Computed values

Calculations on Bi(C<sub>3</sub>H<sub>4</sub>N<sub>2</sub>)(OH)(H<sub>2</sub>O)<sub>5</sub>²⁺ (aq) (distorted pentagonal bipyramidal, singlet, ligand bound by 1 ring N, protonated at ring N; ligand, in any protonation state: imidazole) with B3LYP-D4/C-PCM with no outer waters yield a Bi-N(ring) coordination bond length of 2.395 Å, a Bi–O<sub>OH</sub> distance of 2.140 Å, a shortest Bi–OH2 bond length of 2.509 Å and a length of the longest bismuth–water bond of 2.820 Å.